Calculated properties

Formula & Space group & System & Method & Cell volume per atom [Å3/atom] \\
\hline
KBe4P3 & No. 166 & - & r²SCAN & 15.6 \\
LaTiSbO6 & No. 10 & - & r²SCAN & 13.6 \\
LiLa2CoO6 & No. 148 & - & r2SCAN+U & 11.2 \\
ScTaB4 & No. 191 & without spin polarization & r²SCAN & 9.4 \\